{"formula": "rhombohedral CdZnCa₄Li₂", "sg": "No. 166", "xc": "DFT-PBE", "remark": "without LO-TO splitting", "maximum zone-center phonon frequency (no LO-TO splitting) [cm-1]": 267}